First-principles data

Task: estimate the HSE06 result for monoclinic Ru$_4$Rh$_2$NiAl$_7$ in C2/m, #12 (under 12 GPa pressure).
Answer: density of states N(E) averaged over approximately E$_F$ ± 0.4 eV 0.188 states/eV per atom

Q: What does r2SCAN+rVV10 give for Pt2MoS4Se2 in P-6m2?
A: The cell volume per atom is 20 Å³ per atom.

Task: estimate the SevenNet-l3i5 (machine-learned potential) result for Zr2TiCo3Cu6 in Cmmm.
Answer: cell volume per atom 13 Å³ per atom

Q: What does SevenNet-l3i5 (machine-learned potential) give for Hg6Se4TeS in C222?
A: The isotropic shear modulus μ (Hill approximation) is 12.06 GPa, the VRH Young's modulus is 32.99 GPa, the Poisson's ratio (Hill) is 0.368, the polycrystalline longitudinal sound velocity is 2.782 km/s, the transverse sound velocity v$_t$ of the polycrystalline aggregate is 1.271 km/s and the Debye characteristic temperature from elastic data is 135.6 K.